Computed values

The (110) surface of MnRh5In4 [P4/mmm] (6.7 Å film) was studied in optB88-vdW, where its electronic density of states near the Fermi level (within about 0.2 eV) equals 0.708 states/eV per atom, its near-EF spin polarization equals 15.07 % and its highest spin magnetic moment among all atomic sites equals 3.945 μ_B.

Experiment gives BaO (Fm-3m) a band gap of 4.0 eV (rocksalt). Within HSE, rock-salt BaO [Fm-3m] is found to have a theoretical largest gap near EF of 3.350 eV and a theoretical HOMO-LUMO energy gap ΔEHL of 3.350 eV.

A neutral arsenic vacancy (site 3 of 4) in In5Al2As7 (indium aluminum arsenide) [I-4m2, no. 119] (pure-element reservoirs, 28-atom supercell) was studied in LDA (remark: doubtful: it includes the strain energy of another functional's geometry), where its defect formation enthalpy ΔHf equals 2.96 eV.

Ti4Rh4As3P [P-43m, no. 215] was studied in HSE, where its Debye temperature from elastic constants equals 398.5 K.